1. amorphous Ga-Zn-O with Ga:Zn = 2:1, Ga atom (bonded to 5 O; to 4 O without the defect; 2.98 Å from the defect) at interstitial H (charge -1; as a hydroxyl; nearest metals Ga at 2.4 Å, Ga at 2.4 Å, Ga at 2.6 Å, Ga at 2.9 Å and Ga at 3.0 Å): HSE06 on r²SCAN geometries (remark: such values missed their lab check; a learned potential made the glass; metals trap two of the electrons; includes a lasting rearrangement of the glass) C_Q(⁷¹Ga) -20.7 MHz
2. polar o-phase (Pca21) Hf0.5Zr0.5O2 (001) film with 6 layers of metal ions and vacuum on both sides, polar axis c, Hf and Zr in alternate planes, 1×2 cell, with 2 × (OH⁻ added on the positive face and H⁺ added on the negative face), doped with 1 La for Hf and 1 F for O per 53 Å² cell, dopants in the middle layers: one-shot HSE06 on r²SCAN+rVV10 orbitals and geometries (remark: not checked against measurements; includes a lasting rearrangement of the host; sensitive to the arrangement of H; the k-mesh can miss a band edge) IE (positive polar face) 7.55 eV, IP on the negative side of the polarization 6.24 eV, EA of the positively polarized surface 2.67 eV, EA (negative polar face) 1.36 eV, theoretical energy band gap (counting any surface states) 4.88 eV